Calculations on NaLi5LaSb3 (space group R3m) with r²SCAN+rVV10 yield a bulk elastic modulus of 40 GPa.
Calculations on the (10-1) surface plane of Cs8Pb7HgBr24 (space group No. 2) with r²SCAN+rVV10 (remark: may be polar) yield a specific surface energy of 0.28 J/m^2.
Calculations on the (001) surface plane of CsIr2S4 (space group No. 6) with r²SCAN+rVV10 yield a specific surface energy of 0.29 J/m^2.
Calculations on MgTaN2 (space group No. 194) with r²SCAN yield a formation enthalpy of -1.14 eV/atom.